Relaxed structures from a DFT study of S on N's site next to Si on Al's site in AlN (P63mc)

They can include metastable forms and reference structures, such as a clean host or a free molecule. Learned potentials proposed many of the starting structures, and made any amorphous part.

A periodic cell (Al149N149SSi, charge +2), relaxed in DD-r2SCAN (23.6% exact exchange):
300
Lattice="15.468 0 0 -7.734 13.3956 0 0 0 14.8518" pbc="T T T"
Al -1.549 4.469 -0.001
Al -3.092 7.142 -0.001
N 7.73 9.78 1.828
N -6.155 12.522 1.816
N 6.147 12.523 1.828
N 0.006 1.773 1.907
N 3.093 1.785 1.9
N 6.188 1.787 1.89
N 9.278 1.788 1.889
N 12.369 1.791 1.887
N -1.545 4.463 1.893
N 1.545 4.463 1.892
N 4.639 4.461 1.889
N 7.733 4.464 1.889
N 10.826 4.465 1.886
N -3.095 7.149 1.893
N -0.002 7.144 1.889
N 3.09 7.144 1.89
N 6.183 7.136 1.887
N 9.282 7.139 1.887
N -4.65 9.837 1.907
N -1.55 9.824 1.892
N 1.544 9.823 1.89
N 4.641 9.825 1.889
N -3.096 12.504 1.9
N -0.005 12.505 1.889
N 3.083 12.504 1.887
Al 7.728 11.607 2.007
Al 1.557 0.886 2.438
Al -4.642 11.623 2.438
Al 4.651 0.9 2.469
Al 7.735 0.894 2.47
Al 10.82 0.896 2.467
Al 13.906 0.9 2.459
Al 0.001 3.574 2.472
Al 3.093 3.579 2.467
Al 6.188 3.574 2.47
Al 9.28 3.573 2.47
Al 12.371 3.579 2.467
Al 4.632 6.246 2.466
Al 7.732 6.245 2.467
Al 10.831 6.246 2.467
Al -1.546 6.253 2.471
Al 1.543 6.252 2.471
Al -3.092 8.931 2.472
Al -0.002 8.928 2.471
Al 3.088 8.928 2.471
Al 6.178 8.916 2.456
Al 9.278 8.915 2.459
Al -1.542 11.607 2.467
Al 1.537 11.607 2.466
Al 4.622 11.61 2.456
S 7.771 11.632 4.304
N 1.592 0.827 4.404
N 4.65 0.9 4.368
N 7.734 0.892 4.363
N 10.824 0.894 4.366
N 13.893 0.932 4.363
N 0.01 3.553 4.368
N 3.088 3.57 4.362
N 6.185 3.574 4.363
N 9.281 3.573 4.364
N 12.372 3.589 4.359
N 1.541 6.248 4.364
N 4.623 6.237 4.359
N 7.732 6.249 4.366
N 10.841 6.242 4.359
N -1.545 6.253 4.363
N -3.106 8.95 4.368
N -0.006 8.929 4.364
N 3.09 8.93 4.365
N 6.166 8.893 4.361
N 9.3 8.888 4.363
N -1.552 11.607 4.362
N 1.525 11.603 4.359
N 4.597 11.612 4.361
N -4.676 11.683 4.404
Al 9.275 1.791 4.949
Al -1.545 4.469 4.947
Al 4.639 4.462 4.949
Al 7.734 4.459 4.949
Al 10.827 4.466 4.949
Al -3.09 7.145 4.947
Al -0.001 7.145 4.949
Al 3.084 7.141 4.948
Al 6.16 7.098 4.948
Al 1.539 9.819 4.948
Al -0.004 12.504 4.949
Al 3.039 12.504 4.948
Al -0.019 1.789 4.967
Al 3.146 1.824 4.965
Al 6.204 1.797 4.951
Al 12.341 1.832 4.95
Al 1.546 4.471 4.952
Al 9.303 7.094 4.95
Al -4.648 9.807 4.967
Al -1.544 9.821 4.952
Al 4.627 9.817 4.957
Al -3.036 12.53 4.965
Si -5.972 12.628 5.046
Al 7.732 9.532 5.056
Al 5.933 12.649 5.056
N 0.003 1.778 6.846
N 3.1 1.79 6.843
N 6.19 1.789 6.839
N 9.28 1.787 6.838
N 12.374 1.789 6.841
N -1.546 4.464 6.836
N 1.548 4.464 6.84
N 4.641 4.464 6.838
N 7.734 4.466 6.838
N 10.827 4.466 6.839
N -3.095 7.147 6.836
N -0.001 7.145 6.839
N 3.093 7.143 6.838
N 6.185 7.143 6.84
N 9.283 7.144 6.841
N -4.647 9.831 6.846
N -1.549 9.826 6.84
N 1.545 9.825 6.838
N 4.643 9.826 6.848
N -6.149 12.526 6.769
N -3.088 12.507 6.843
N -0.001 12.505 6.838
N 3.091 12.503 6.84
N 7.736 9.798 6.88
N 6.166 12.518 6.88
Al 4.655 0.902 7.439
Al 7.737 0.895 7.429
Al 10.821 0.897 7.429
Al -0.001 3.585 7.429
Al 3.097 3.586 7.434
Al 6.19 3.575 7.429
Al 9.28 3.573 7.427
Al 12.372 3.58 7.43
Al 4.634 6.248 7.429
Al 7.733 6.246 7.429
Al 10.833 6.247 7.43
Al -1.546 6.253 7.425
Al 1.544 6.254 7.427
Al -3.084 8.925 7.429
Al 0 8.929 7.427
Al 3.085 8.926 7.427
Al -1.534 11.607 7.434
Al 1.54 11.607 7.429
Al 7.717 11.601 7.422
Al 1.556 0.94 7.455
Al 13.912 0.92 7.466
Al 6.163 8.913 7.463
Al 9.298 8.91 7.466
Al -4.596 11.596 7.455
Al 4.612 11.599 7.463
N 1.548 0.886 9.321
N 4.642 0.895 9.319
N 7.733 0.893 9.316
N 10.827 0.894 9.316
N 13.921 0.898 9.338
N 0.001 3.572 9.314
N 3.092 3.572 9.318
N 6.186 3.573 9.316
N 9.281 3.573 9.315
N 12.375 3.574 9.316
N -1.548 6.252 9.314
N 1.545 6.251 9.315
N 4.639 6.251 9.316
N 7.734 6.252 9.316
N 10.828 6.252 9.316
N -3.094 8.933 9.314
N -0.002 8.931 9.315
N 3.091 8.93 9.314
N 6.185 8.931 9.337
N 9.284 8.93 9.338
N -4.647 11.616 9.321
N -1.549 11.61 9.318
N 1.545 11.61 9.316
N 4.639 11.609 9.337
N 7.746 11.617 9.3
Al -0.001 1.796 9.912
Al 3.103 1.792 9.909
Al 6.192 1.79 9.906
Al 9.279 1.788 9.903
Al 12.365 1.793 9.91
Al -1.548 4.468 9.904
Al 1.546 4.469 9.905
Al 4.641 4.466 9.905
Al 7.734 4.464 9.903
Al 10.826 4.465 9.903
Al -3.092 7.143 9.904
Al -0.001 7.145 9.902
Al 3.09 7.143 9.903
Al 6.186 7.135 9.908
Al 9.281 7.134 9.91
Al -4.633 9.819 9.912
Al -1.545 9.822 9.905
Al 1.543 9.823 9.903
Al 4.629 9.818 9.913
Al 7.735 9.824 9.913
Al -6.187 12.504 9.929
Al -3.085 12.509 9.909
Al 0 12.505 9.905
Al 3.084 12.507 9.908
Al 6.187 12.505 9.913
N 0.002 1.792 11.792
N 3.096 1.788 11.792
N 6.187 1.787 11.794
N 9.279 1.787 11.791
N 12.369 1.789 11.793
N -1.547 4.466 11.793
N 1.546 4.465 11.794
N 4.639 4.464 11.793
N 7.733 4.464 11.791
N 10.827 4.466 11.791
N -3.094 7.145 11.793
N -0.002 7.144 11.792
N 3.091 7.143 11.792
N 6.186 7.138 11.792
N 9.28 7.14 11.793
N -4.635 9.824 11.792
N -1.548 9.824 11.794
N 1.544 9.824 11.792
N 4.633 9.82 11.793
N 7.733 9.83 11.809
N -6.191 12.501 11.818
N -3.092 12.506 11.792
N -0.002 12.504 11.793
N 3.087 12.506 11.792
N 6.192 12.5 11.809
Al 1.549 0.91 12.371
Al 4.644 0.896 12.379
Al 7.734 0.894 12.377
Al 10.822 0.896 12.377
Al 13.918 0.908 12.365
Al -0.001 3.579 12.381
Al 3.094 3.577 12.378
Al 6.187 3.573 12.377
Al 9.28 3.572 12.375
Al 12.372 3.577 12.377
Al 4.636 6.249 12.376
Al 7.733 6.246 12.377
Al 10.83 6.249 12.377
Al -1.547 6.252 12.377
Al 1.544 6.252 12.377
Al -3.089 8.927 12.381
Al -0.001 8.929 12.376
Al 3.085 8.926 12.378
Al 6.174 8.92 12.363
Al 9.291 8.922 12.365
Al -4.625 11.604 12.371
Al -1.544 11.609 12.378
Al 1.541 11.608 12.376
Al 4.624 11.605 12.363
Al 7.73 11.608 12.399
N 6.17 8.916 14.25
N 4.619 11.603 14.25
N 1.549 0.914 14.257
N 4.639 0.893 14.273
N 7.733 0.893 14.267
N 10.825 0.894 14.267
N 13.918 0.913 14.254
N -0.001 3.573 14.274
N 3.093 3.574 14.27
N 6.186 3.572 14.267
N 9.28 3.572 14.266
N 12.373 3.577 14.267
N 4.634 6.248 14.267
N 10.831 6.249 14.267
N -1.548 6.252 14.269
N 1.544 6.251 14.267
N 7.733 6.25 14.267
N -3.094 8.93 14.274
N -0.003 8.929 14.267
N 3.087 8.928 14.268
N 9.296 8.919 14.254
N -4.622 11.603 14.257
N -1.546 11.609 14.27
N 1.54 11.607 14.267
N 7.73 11.608 14.334
Al -0.002 1.793 14.847
Al 3.101 1.797 14.849
Al 6.191 1.789 14.848
Al 9.278 1.788 14.849
Al 12.364 1.797 14.845
Al 4.641 4.465 14.848
Al 7.734 4.463 14.849
Al 10.825 4.465 14.847
Al -0.001 7.144 14.849
Al 3.089 7.142 14.849
Al 6.18 7.131 14.845
Al 9.285 7.131 14.845
Al -4.636 9.819 14.847
Al 1.542 9.822 14.849
Al 4.63 9.819 14.841
Al 7.73 9.761 14.79
Al -6.141 12.53 14.779
Al -3.081 12.505 14.849
Al -0.001 12.505 14.848
Al 3.078 12.504 14.845
Al 6.13 12.532 14.79
Al 1.546 4.469 14.85
Al -1.545 9.822 14.85

A periodic cell (Al149N149SSi, charge +1, net moment 1 μB), relaxed in DD-r2SCAN (23.6% exact exchange):
300
Lattice="15.468 0 0 -7.734 13.3956 0 0 0 14.8518" pbc="T T T"
Al -1.548 4.468 -0.001
Al 1.547 4.466 0.002
Al 4.639 4.463 0
Al -3.092 7.143 -0.001
Al -0.001 7.145 0.001
Al 3.089 7.142 0.001
Al -1.546 9.825 0.002
Al 1.542 9.822 0.001
Al -0.003 12.504 0
N 7.731 9.79 1.838
N -6.158 12.521 1.804
N 6.156 12.518 1.838
N -0.006 1.781 1.884
N 3.092 1.783 1.883
N 6.196 1.792 1.875
N 9.28 1.788 1.888
N 12.367 1.79 1.885
N -1.547 4.465 1.892
N 1.547 4.46 1.895
N 4.637 4.459 1.892
N 7.734 4.465 1.888
N 10.825 4.465 1.886
N -3.095 7.146 1.892
N -0.001 7.145 1.892
N 3.091 7.143 1.893
N 6.183 7.138 1.89
N 9.28 7.137 1.885
N -4.649 9.822 1.884
N -1.551 9.828 1.895
N 1.544 9.823 1.893
N 4.641 9.825 1.892
N -3.098 12.504 1.883
N -0.008 12.504 1.892
N 3.085 12.503 1.89
Al 7.738 11.613 2.113
Al 1.545 0.89 2.431
Al -4.645 11.611 2.431
Al 4.654 0.902 2.456
Al 7.734 0.895 2.471
Al 10.821 0.896 2.47
Al 13.908 0.901 2.46
Al -0.001 3.572 2.472
Al 3.093 3.564 2.482
Al 6.188 3.572 2.471
Al 9.28 3.572 2.471
Al 12.371 3.578 2.468
Al 1.544 6.249 2.476
Al 4.633 6.243 2.471
Al 7.732 6.246 2.47
Al 10.83 6.247 2.468
Al -1.547 6.252 2.474
Al -3.095 8.931 2.472
Al -0.005 8.931 2.476
Al 3.088 8.928 2.474
Al 6.181 8.921 2.462
Al 9.28 8.917 2.46
Al -1.555 11.615 2.483
Al 1.535 11.609 2.471
Al 4.628 11.611 2.462
N 1.536 0.884 4.343
N 4.692 0.924 4.332
N -4.655 11.606 4.343
N 7.743 0.895 4.363
N 10.822 0.895 4.367
N 13.88 0.933 4.361
N 3.093 3.547 4.375
N 0.001 3.561 4.366
N 6.193 3.581 4.363
N 9.283 3.574 4.365
N 12.37 3.588 4.36
N 1.543 6.244 4.367
N 4.625 6.235 4.363
N 7.732 6.247 4.367
N 10.839 6.241 4.36
N -1.546 6.253 4.365
N -3.103 8.938 4.366
N -0.009 8.932 4.367
N 3.09 8.929 4.368
N 6.17 8.898 4.364
N 9.295 8.876 4.361
N -1.57 11.623 4.375
N 1.524 11.605 4.363
N 4.602 11.612 4.364
S 7.866 11.687 4.37
Al 6.211 1.801 4.946
Al -1.546 4.469 4.947
Al 10.827 4.466 4.95
Al -3.09 7.145 4.947
Al -0.001 7.145 4.949
Al 3.086 7.139 4.949
Al 6.164 7.103 4.95
Al 1.537 9.821 4.949
Al 3.045 12.505 4.95
Al -0.021 1.787 4.954
Al 3.14 1.754 4.982
Al 9.277 1.79 4.951
Al 12.342 1.827 4.952
Al 1.552 4.455 4.951
Al 4.635 4.451 4.95
Al 7.735 4.461 4.951
Al 9.299 7.097 4.952
Al 7.738 9.577 5.041
Al -4.651 9.806 4.954
Al -1.554 9.834 4.951
Al 4.631 9.819 4.957
Al -0.016 12.506 4.95
Al -3.099 12.561 4.982
Al 5.975 12.631 5.041
Si -5.722 12.772 5.128
N 0.004 1.778 6.844
N 6.191 1.789 6.84
N 9.281 1.788 6.841
N 12.372 1.791 6.843
N -1.547 4.465 6.839
N 1.546 4.467 6.843
N 4.644 4.469 6.842
N 7.735 4.466 6.841
N 10.827 4.466 6.84
N -3.095 7.146 6.839
N -0.001 7.145 6.84
N 3.093 7.144 6.841
N 6.185 7.142 6.841
N 9.283 7.141 6.843
N -4.646 9.832 6.844
N -1.546 9.823 6.843
N 1.545 9.824 6.841
N 4.641 9.825 6.848
N -6.162 12.518 6.829
N 0.004 12.505 6.842
N 3.089 12.503 6.841
N 3.102 1.81 6.876
N 7.732 9.792 6.88
N -3.07 12.499 6.876
N 6.158 12.518 6.88
Al 4.649 0.899 7.442
Al 7.735 0.895 7.428
Al 10.823 0.896 7.429
Al 0.001 3.58 7.425
Al 3.098 3.593 7.438
Al 6.188 3.574 7.428
Al 9.281 3.573 7.427
Al 12.373 3.58 7.43
Al 4.636 6.249 7.429
Al 7.733 6.247 7.429
Al 10.832 6.247 7.43
Al -1.546 6.253 7.424
Al 1.544 6.253 7.426
Al -3.087 8.929 7.425
Al -0.001 8.928 7.426
Al 3.086 8.927 7.427
Al -1.528 11.604 7.438
Al 1.542 11.608 7.429
Al 7.72 11.602 7.413
Al 1.56 0.934 7.466
Al 13.915 0.916 7.458
Al 6.167 8.914 7.457
Al 9.297 8.915 7.458
Al -4.599 11.602 7.466
Al 4.615 11.601 7.457
N 1.546 0.893 9.335
N 4.644 0.896 9.327
N 7.735 0.893 9.318
N 10.827 0.893 9.317
N 13.92 0.899 9.334
N 0 3.574 9.314
N 3.093 3.58 9.326
N 6.187 3.574 9.318
N 9.281 3.573 9.317
N 12.374 3.574 9.317
N -1.547 6.252 9.315
N 1.545 6.253 9.316
N 4.639 6.253 9.317
N 7.733 6.252 9.317
N 10.829 6.252 9.317
N -3.093 8.931 9.314
N 0 8.93 9.316
N 3.091 8.93 9.316
N 6.183 8.929 9.335
N 9.285 8.928 9.334
N -4.642 11.611 9.335
N -1.541 11.606 9.326
N 1.547 11.609 9.317
N 4.636 11.608 9.335
N 7.739 11.614 9.302
Al -0.002 1.797 9.912
Al 3.103 1.796 9.907
Al 6.192 1.79 9.906
Al 9.279 1.788 9.902
Al 12.366 1.792 9.907
Al -1.547 4.468 9.902
Al 1.545 4.471 9.905
Al 4.642 4.468 9.906
Al 7.734 4.464 9.902
Al 10.827 4.466 9.903
Al -3.092 7.144 9.902
Al -0.001 7.145 9.902
Al 3.091 7.144 9.903
Al 6.185 7.137 9.908
Al 9.281 7.136 9.907
Al -4.633 9.817 9.912
Al -1.544 9.821 9.905
Al 1.544 9.823 9.903
Al 4.63 9.819 9.912
Al 7.734 9.824 9.905
Al -6.189 12.503 9.919
Al -3.082 12.507 9.907
Al 0.003 12.504 9.906
Al 3.086 12.506 9.908
Al 6.186 12.503 9.905
N -0.002 1.793 11.792
N 3.097 1.79 11.791
N 6.19 1.788 11.794
N 9.28 1.788 11.791
N 12.368 1.79 11.792
N -1.548 4.467 11.792
N 1.545 4.467 11.794
N 4.641 4.467 11.793
N 7.734 4.465 11.791
N 10.827 4.466 11.792
N -3.094 7.144 11.792
N -0.001 7.145 11.793
N 3.092 7.144 11.794
N 6.186 7.139 11.793
N 9.28 7.139 11.792
N -4.636 9.82 11.792
N -1.547 9.822 11.794
N 1.545 9.823 11.794
N 4.633 9.82 11.794
N 7.732 9.826 11.799
N -6.191 12.501 11.808
N -3.089 12.505 11.791
N 0.001 12.504 11.793
N 3.087 12.505 11.793
N 6.188 12.501 11.799
Al 1.548 0.907 12.364
Al 4.644 0.896 12.374
Al 7.735 0.894 12.376
Al 10.823 0.895 12.377
Al 13.917 0.903 12.364
Al -0.001 3.58 12.379
Al 3.094 3.577 12.376
Al 6.187 3.574 12.376
Al 9.28 3.573 12.375
Al 12.373 3.576 12.376
Al 4.637 6.25 12.379
Al 7.733 6.247 12.377
Al 10.829 6.249 12.376
Al -1.547 6.252 12.377
Al 1.545 6.252 12.379
Al -3.088 8.927 12.379
Al -0.001 8.929 12.379
Al 3.087 8.927 12.38
Al 6.177 8.923 12.366
Al 9.287 8.923 12.364
Al -4.628 11.605 12.364
Al -1.543 11.608 12.376
Al 1.543 11.609 12.379
Al 4.628 11.606 12.366
Al 7.729 11.608 12.384
N 1.547 0.911 14.247
N -4.625 11.602 14.247
N 4.641 0.894 14.264
N 7.735 0.892 14.265
N 10.825 0.893 14.267
N 13.915 0.907 14.251
N -0.001 3.577 14.269
N 3.093 3.576 14.265
N 6.186 3.575 14.264
N 9.28 3.572 14.265
N 12.373 3.576 14.266
N 4.635 6.249 14.269
N 10.83 6.25 14.266
N -1.547 6.252 14.268
N 1.544 6.251 14.27
N 7.732 6.25 14.267
N -3.091 8.928 14.269
N -0.002 8.93 14.27
N 3.088 8.928 14.271
N 6.173 8.919 14.253
N 9.289 8.92 14.251
N -1.545 11.608 14.265
N 1.541 11.608 14.269
N 4.623 11.604 14.253
N 7.728 11.607 14.299
Al -0.005 1.793 14.838
Al 3.098 1.794 14.843
Al 6.192 1.79 14.842
Al 9.278 1.788 14.849
Al 12.366 1.794 14.845
Al 7.733 4.463 14.849
Al 10.825 4.465 14.848
Al 6.181 7.135 14.848
Al 9.283 7.135 14.845
Al -4.638 9.818 14.838
Al 4.633 9.82 14.845
Al 7.731 9.78 14.799
Al -6.154 12.523 14.778
Al -3.085 12.504 14.843
Al 3.081 12.504 14.848
Al 6.147 12.523 14.799

A periodic cell (Al149N149SSi), relaxed in DD-r2SCAN (23.6% exact exchange):
300
Lattice="15.468 0 0 -7.734 13.3956 0 0 0 14.8518" pbc="T T T"
Al -1.547 4.467 0.001
Al 1.549 4.462 0.006
Al 4.637 4.459 0.003
Al -3.093 7.144 0.001
Al -0.002 7.144 0.006
Al 3.089 7.141 0.006
Al -1.549 9.828 0.006
Al 1.541 9.822 0.006
Al -0.008 12.503 0.003
N 7.727 9.788 1.836
N -6.168 12.514 1.791
N 6.153 12.515 1.836
N -0.015 1.784 1.867
N 3.09 1.776 1.87
N 6.21 1.8 1.853
N 9.283 1.789 1.887
N 12.366 1.79 1.883
N -1.547 4.465 1.891
N 1.55 4.455 1.899
N 4.634 4.453 1.894
N 7.737 4.467 1.887
N 10.827 4.465 1.886
N -3.094 7.145 1.891
N -0.001 7.144 1.896
N 3.089 7.141 1.895
N 6.18 7.134 1.89
N 9.279 7.136 1.883
N -4.65 9.812 1.867
N -1.555 9.832 1.899
N 1.541 9.822 1.895
N 4.637 9.822 1.892
N -3.105 12.505 1.87
N -0.015 12.504 1.894
N 3.081 12.502 1.89
Al 7.736 11.611 2.159
Al 1.535 0.884 2.434
Al 4.666 0.908 2.442
Al -4.655 11.605 2.434
Al 7.733 0.898 2.472
Al 10.822 0.895 2.472
Al 13.91 0.898 2.462
Al 3.093 3.544 2.501
Al -0.001 3.565 2.474
Al 6.19 3.57 2.472
Al 9.281 3.573 2.472
Al 12.372 3.576 2.469
Al 1.544 6.241 2.481
Al 4.631 6.236 2.475
Al 7.732 6.246 2.472
Al 10.829 6.249 2.469
Al -1.547 6.251 2.477
Al -3.1 8.934 2.474
Al -0.011 8.933 2.481
Al 3.085 8.926 2.478
Al 6.18 8.919 2.465
Al 9.279 8.919 2.462
Al -1.572 11.625 2.501
Al 1.528 11.61 2.475
Al 4.626 11.61 2.465
N 1.486 0.89 4.309
N 4.767 0.967 4.285
N -4.674 11.559 4.309
N 7.763 0.9 4.363
N 10.824 0.895 4.367
N 13.867 0.93 4.36
N 3.097 3.516 4.39
N -0.005 3.561 4.367
N 6.207 3.595 4.364
N 9.287 3.577 4.366
N 12.37 3.588 4.361
N 1.542 6.236 4.371
N 4.621 6.226 4.366
N 7.733 6.248 4.367
N 10.839 6.241 4.361
N -1.547 6.251 4.367
N -3.106 8.932 4.367
N -0.017 8.935 4.371
N 3.084 8.925 4.37
N 6.16 8.887 4.364
N 9.285 8.865 4.36
N -1.594 11.641 4.39
N 1.515 11.606 4.366
N 4.588 11.609 4.364
S 7.862 11.684 4.386
Al -0.021 1.775 4.946
Al 6.236 1.815 4.943
Al -1.543 4.467 4.948
Al -3.09 7.147 4.948
Al -0.002 7.144 4.949
Al 6.161 7.098 4.95
Al -4.661 9.811 4.946
Al 3.04 12.504 4.95
Al 3.162 1.656 5.008
Al 9.285 1.792 4.953
Al 12.343 1.823 4.953
Al 1.56 4.433 4.952
Al 4.63 4.434 4.952
Al 7.741 4.467 4.953
Al 10.83 4.467 4.951
Al 3.084 7.132 4.951
Al 9.297 7.099 4.953
Al 7.73 9.59 5.03
Al 1.531 9.822 4.951
Al 4.627 9.816 4.955
Al -1.568 9.852 4.952
Al -0.033 12.51 4.952
Al -3.172 12.628 5.008
Al 5.983 12.617 5.03
Si -5.561 12.865 5.171
N 0.005 1.779 6.844
N 6.199 1.793 6.842
N 9.286 1.791 6.845
N 12.372 1.793 6.845
N -1.546 4.465 6.841
N 1.546 4.471 6.847
N 4.65 4.475 6.846
N 7.74 4.468 6.845
N 10.83 4.467 6.842
N -3.094 7.146 6.841
N -0.001 7.144 6.841
N 3.093 7.144 6.843
N 6.185 7.141 6.842
N 9.285 7.14 6.845
N -4.645 9.833 6.844
N -1.543 9.821 6.847
N 1.546 9.824 6.843
N 4.639 9.823 6.848
N -6.167 12.515 6.845
N 0.013 12.507 6.846
N 3.089 12.504 6.842
N 3.114 1.837 6.92
N 7.728 9.785 6.878
N -3.04 12.495 6.92
N 6.151 12.517 6.878
Al 7.737 0.895 7.428
Al 10.826 0.895 7.429
Al 0.004 3.576 7.422
Al 3.101 3.604 7.445
Al 6.19 3.575 7.428
Al 9.284 3.574 7.428
Al 12.375 3.579 7.429
Al 7.735 6.249 7.429
Al 10.834 6.249 7.429
Al -1.545 6.253 7.424
Al 1.543 6.253 7.425
Al 4.638 6.25 7.429
Al -3.089 8.933 7.422
Al -0.001 8.927 7.425
Al 3.086 8.926 7.427
Al -1.516 11.601 7.445
Al 1.544 11.609 7.429
Al 7.727 11.606 7.394
Al 1.572 0.93 7.462
Al 4.651 0.9 7.451
Al 13.92 0.913 7.451
Al 6.168 8.914 7.453
Al 9.297 8.92 7.451
Al -4.597 11.614 7.462
Al 4.616 11.602 7.453
N 1.546 0.896 9.338
N 4.652 0.9 9.339
N 7.739 0.894 9.321
N 10.829 0.893 9.318
N 13.92 0.899 9.331
N 0.001 3.575 9.315
N 3.095 3.593 9.337
N 6.19 3.577 9.321
N 9.284 3.575 9.318
N 12.375 3.575 9.318
N -1.546 6.252 9.316
N 1.545 6.256 9.317
N 4.64 6.257 9.319
N 7.734 6.254 9.318
N 10.83 6.251 9.318
N -3.091 8.93 9.315
N 0.002 8.928 9.317
N 3.091 8.929 9.318
N 6.181 8.928 9.333
N 9.285 8.928 9.331
N -4.638 11.608 9.338
N -1.528 11.601 9.337
N 1.551 11.608 9.319
N 4.635 11.606 9.333
N 7.736 11.611 9.296
Al 0 1.796 9.907
Al 3.104 1.8 9.898
Al 6.196 1.792 9.908
Al 9.282 1.788 9.901
Al 12.369 1.791 9.904
Al -1.545 4.468 9.901
Al 1.545 4.473 9.906
Al 4.644 4.472 9.908
Al 7.736 4.466 9.901
Al 10.829 4.466 9.903
Al -3.091 7.145 9.901
Al 0 7.145 9.903
Al 3.091 7.144 9.904
Al 6.186 7.139 9.908
Al 9.282 7.138 9.904
Al -4.632 9.819 9.907
Al -1.541 9.819 9.906
Al 1.544 9.822 9.904
Al 4.631 9.819 9.91
Al 7.734 9.826 9.897
Al -6.188 12.502 9.906
Al -3.077 12.506 9.898
Al 0.008 12.503 9.908
Al 3.088 12.505 9.908
Al 6.188 12.502 9.897
N -0.004 1.794 11.789
N 3.098 1.792 11.786
N 6.194 1.791 11.795
N 9.283 1.789 11.79
N 12.369 1.79 11.79
N -1.548 4.468 11.791
N 1.544 4.469 11.795
N 4.643 4.469 11.795
N 7.737 4.467 11.79
N 10.828 4.466 11.792
N -3.093 7.143 11.791
N 0 7.145 11.795
N 3.092 7.144 11.796
N 6.186 7.139 11.794
N 9.281 7.138 11.79
N -4.635 9.817 11.789
N -1.545 9.819 11.795
N 1.545 9.823 11.796
N 4.633 9.82 11.794
N 7.731 9.824 11.791
N -6.192 12.501 11.796
N -3.087 12.504 11.786
N 0.004 12.504 11.795
N 3.088 12.505 11.794
N 6.185 12.501 11.791
Al 1.549 0.905 12.355
Al 4.644 0.896 12.366
Al 7.738 0.893 12.375
Al 10.825 0.895 12.377
Al 13.917 0.901 12.36
Al -0.001 3.579 12.378
Al 3.094 3.577 12.372
Al 6.189 3.577 12.375
Al 9.281 3.573 12.375
Al 12.374 3.575 12.375
Al 4.637 6.25 12.382
Al 7.734 6.249 12.377
Al -1.546 6.252 12.378
Al 1.544 6.251 12.383
Al 10.83 6.25 12.375
Al -3.088 8.927 12.378
Al -0.002 8.929 12.383
Al 3.087 8.927 12.382
Al 6.179 8.924 12.365
Al 9.285 8.924 12.36
Al -4.629 11.606 12.355
Al -1.543 11.608 12.372
Al 1.543 11.608 12.382
Al 4.63 11.606 12.365
Al 7.729 11.607 12.373
N 1.545 0.908 14.236
N 13.913 0.903 14.244
N 9.285 8.919 14.244
N -4.629 11.601 14.236
N 4.643 0.895 14.255
N 7.74 0.89 14.26
N 10.826 0.892 14.265
N -0.001 3.578 14.265
N 3.092 3.575 14.26
N 6.187 3.579 14.26
N 9.281 3.573 14.264
N 12.374 3.575 14.265
N 1.544 6.25 14.273
N 4.634 6.247 14.272
N -1.547 6.252 14.269
N 7.732 6.251 14.265
N 10.83 6.25 14.265
N -3.09 8.927 14.265
N -0.004 8.929 14.273
N 3.087 8.927 14.272
N 6.172 8.919 14.253
N -1.545 11.608 14.26
N 1.54 11.607 14.272
N 4.622 11.603 14.253
N 7.724 11.605 14.279
Al -0.005 1.79 14.832
Al 3.096 1.79 14.838
Al 6.194 1.791 14.831
Al 9.279 1.787 14.85
Al 12.368 1.791 14.845
Al 7.733 4.464 14.85
Al 10.826 4.465 14.849
Al 6.181 7.134 14.85
Al 9.282 7.137 14.845
Al -4.64 9.818 14.832
Al 4.633 9.82 14.847
Al 7.73 9.787 14.801
Al -6.161 12.518 14.776
Al -3.09 12.503 14.838
Al 3.081 12.503 14.85
Al 6.153 12.518 14.801
